formula, space group, case, theory, remark, result
Rb2Co3S4(110) surface, Ibam, "outermost layer Rb, subsurface 2 S", r2SCAN, -, outward relaxation of surface Rb atoms relative to the slab center 0.00 Å
CaPd2Ge2, I4/mmm, "neutral germanium vacancy defect (Vac_Ge), Ge-rich chemical potentials", r2SCAN, -, E_f (unrelaxed) 1.86 eV; change in total magnetic moment 0.0 Bohr magnetons
Fe3Al13(02-21) surface, R3c, "outermost layer Fe, subsurface Al", r2SCAN, -, vacuum work function 4.26 eV
BaPdS2(010) surface, Cmcm, "outermost layer Ba, subsurface 2 S, from the bulk band edges", HSE06, -, EA 2.88 eV
Sr3CaMnO6(01-12) surface, R-3c, "outermost layer half a layer of SrCa, subsurface O", r²SCAN+U, -, computed electronic band gap of the surface 1.94 eV
Sr2TeF2, I4/mmm, self-trapped hole polaron, r2SCAN, -, E_ST 0.11 eV; E_t − E_v 0.92 eV; lattice deformation energy 0.81 eV
CuHg2AlTe4, Pmn21, Cu vacancy, r²SCAN+rVV10 with HSE06 band edges, -, (0/-) level relative to the valence band maximum 0.03 eV; (0/-) level's depth below the conduction band minimum 0.98 eV
MgCdTe2, P-4m2, "Mg on Cd's site, in the growth that favours it most", r²SCAN+rVV10 with HSE06 band edges, -, midgap formation energy -0.01 eV
Rb2Hg2SnTe4, C2/m, "In on Sn's site, in the growth that favours it most", r²SCAN+rVV10 with HSE06 band edges, further charges may be stable, midgap formation energy 0.63 eV
epsilon-Bi2O3, Pccn, "(010) surface, ending in O over Bi, from the bulk band edges", r2SCAN, -, EA 4.02 eV
Ca2P2S6, R-3, -, r²SCAN+rVV10, -, single-layer strain on separation from the parent crystal 0.0 %; repeat distance per layer in the bulk 6.46 Å; shortest interlayer contact distance d_min 3.76 Å
ordered In0.25Al0.75P, P-43m, magnesium incorporated on the aluminum sublattice (Mg_Al), HSE06, further charges may be stable, (0/-) level relative to the valence band maximum 0.14 eV; (0/-) level's depth below the conduction band minimum 2.27 eV